Simulation summary

orthorhombic SnPdNd (Pnma); r2SCAN; R(450 nm) 39 %; R(550 nm) 42 %; R(633 nm) 44 %; R(650 nm) 44 %
orthorhombic Ga3In8Ag2 (Cmmm); r2SCAN; R(450 nm) 84 %; R(550 nm) 84 %; R(633 nm) 84 %; R(650 nm) 84 %
Y2Pt6Ge (C2/m); r2SCAN; R(450 nm) 54 %; R(550 nm) 55 %; R(633 nm) 57 %; R(650 nm) 57 %
tetragonal IrRh6Sc (P4/mmm); r2SCAN; R(450 nm) 69 %; R(550 nm) 76 %; R(633 nm) 77 %; R(650 nm) 76 %